Calculated properties

Task: estimate the Boltzmann equation in r2SCAN+rVV10, with Ca's mass set to 24.3 result for Cd2HgCaSe4 (space group I-42m) (temperature: 300, mass of: Ca, mass: 24.3).
Answer: off-diagonal share of the phonon thermal conductivity at 300 K from r2SCAN Boltzmann transport with one atomic species assigned a different mass 18.96 %, 4-phonon to total scattering rate ratio τ_4ph⁻¹/τ_tot⁻¹ for heat-carrying modes with one element's mass rescaled (phonon BTE, r2SCAN, 300 K) 36.4 %, mean free path Λ_50 at which the normalized cumulative κ_lat reaches 0.5 (r²SCAN BTE, one element's mass modified, T = 300 K) 5.0 nm, BTE-calculated LTC along the a axis at 300 K using r2SCAN with one element assigned a different mass 0.65 W/m·K, b-direction κ_ph at 300 K from the Peierls–Boltzmann equation at the r²SCAN level, with one element assigned a different atomic mass 0.65 W/m·K and κ_ph ∥ c (300 K, phonon BTE, DFT-r2SCAN, modified mass for one element) 0.54 W/m·K

Task: estimate the r2SCAN, with independent particles result for Y4GeTe3 (space group Cmmm).
Answer: extinction coefficient κ of the film at a wavelength of 365 nm 1.17 and film RI at 365 nm 2.71

Q: What does r2SCAN+U, with HSE06's ε∞ give for Ti7Fe9O24 (space group P1)?
A: The maximum phonon frequency ω_max at Γ (with NAC) is 750 cm⁻¹ and the refractive index for light polarised along the slowest principal axis is 2.50.

Q: What does r²SCAN give for Sc6O5 (space group C2/m)?
A: The unscreened plasma frequency ω_p from the r²SCAN functional is 3.14 eV, the line resistivity at 8 nm linewidth and 300 K (square cross-section, r2SCAN) is 92.0 μΩ-cm, the phonon contribution to the resistivity at 77 K (Ziman formula, r2SCAN meta-GGA) is 8.08 μΩ-cm, the τ_Drude (300 K, r2SCAN) is 5.8 fs, the phonon-limited (1/ρ)(dρ/dT) at T = 300 K is 0.406 % per K and the r2SCAN electrical resistivity anisotropy ratio (max/min) is 1.40.